r2SCAN on r2SCAN+rVV10 geometries gives a surface F atom (bonded to Si of the adsorbate; accepting an H bond from N; 0.7 Å above the adsorbate-free surface's top heavy atom) beside reacted SiMe3Cl (split into C3H9FSi (with F from the slab, with no bond to the surface) and Cl (on Ga)) on GaN(10-10), with one F on each top Ga and one H on each top N (at a coverage of 1.01/nm²) (remark: other products may be lower) a F Bader charge (ground state) of -0.87 e and a Bader charge on core-ionised F, counting the hole's positive charge of -0.05 e.
r2SCAN on r2SCAN+rVV10 geometries gives an F atom (in F5W; bonded to W; F-W 1.86 Å; one of 4 alike) of the adsorbed product of the step S-H* + WF6 → S-WF5* + HF on zinc-blende ZnS(110), with one H2S for each top Zn, a third of them split into SH and H (coverage 0.82 per nm²) (remark: the surface is metastable, as it has a lower form; the product may have lower forms) a F Bader charge (ground state) of -0.61 e and a spread of the F 1s initial-state shifts across like atoms (highest minus lowest) of 0.22 eV.
r²SCAN predicts that aluminum replacing scandium neighboring fluorine replacing oxygen (Al_Sc–F_O) in cubic scandium sesquioxide (charge +1, on the Sc site with 6 O at 2.12 Å, atom: F with 3 Sc at 2.16 to 2.27 Å, 1 Al at 2.29 Å and 5 O at 2.60 to 2.75 Å, part of the defect) has a net Bader charge on F in the ground state of -0.85 e.
r²SCAN predicts that one fluorine atom introduced into the amorphous Ta75Si25 structure (in one cell, at the highest saddle of the easiest endless path, with nearby atoms Ta 2.14, Ta 2.17, Ta 2.29, Ta 2.31 Å away) (remark: a learned potential made the glass) has a Bader charge QB of fluorine of -0.86 e, an approximate partial atomic volume of fluorine of 8.7 Å³ and a max. displacement u_max of the host atoms (reached by Si) of 0.54 Å.
r2SCAN on r2SCAN+rVV10 geometries gives an F atom (in F5W; bonded to W; F-W 1.83 Å; one of 3 alike) of the adsorbed product of the step WF6 → WF5* + F* on clean (10-10) surface of wurtzite ZnO (at a coverage of 0.75/nm²) (remark: the product may have lower forms) a F Bader charge (ground state) of -0.56 e and a spread of the F 1s initial-state shifts across like atoms (highest minus lowest) of 0.52 eV.
r2SCAN on r2SCAN+rVV10 geometries gives an F atom (bonded to Ti, and to Ti of the surface; one of 4 alike) of intact adsorbed TiF4 on clean TiN(100) surface (at a coverage of 0.86/nm²) a F Bader charge (ground state) of -0.75 e, a Bader charge on core-ionised F, counting the hole's positive charge of -0.03 e and a Bader electron gain ΔN of the adsorbate in response to core ionization (overestimates the transferred charge) of 0.54.
r2SCAN on r2SCAN+rVV10 geometries gives an F atom (in a molecule with no bond to the surface; bonded to Cl; F-Cl 1.60 Å) of intact adsorbed ClF3 on fluorinated (-111) facet of m-HfO2 (θ_F = 18.3 nm⁻²) (at a coverage of 0.76/nm²) (remark: the surface is metastable, as it has a lower form; partly dissociated, with a bond stretched by over 18%; a bond of the surface opens) a F Bader charge (ground state) of -0.37 e.
r²SCAN gives a single F atom in the rhodium vacancy (V_Rh), shifted away from the vacancy centre, in elemental rhodium (Rh) (Fm-3m) (supercell size: 108 sites) a QTAIM atomic charge q(F) of -0.68 e, a shortest F-Rh interatomic distance of 2.31 Å, an offset Δr(F) from the lattice site of 0.52 Å, a CN(F) of 3, an Ω_rel of -1.0 Å³ and a minimum eigenvalue of the force-dipole tensor of -3.1 eV.
r2SCAN on r2SCAN+rVV10 geometries predicts that an F atom (bonded to La of the surface; accepting 2 H bonds from O) of reacted ClF3 (split into ClF2 (on La) and F (on La)) on hydroxylated hexagonal La2O3(0001) (10.0 OH/nm²) (at a coverage of 0.83/nm²) (remark: one of several forms of this termination; the surface is metastable, as it has a lower form; other products may be lower; a little less sure, as it converged slowly) has a Bader charge on core-ionised F, counting the hole's positive charge of -0.02 e and a Bader electron gain ΔN of the adsorbate in response to core ionization (overestimates the transferred charge) of 0.14.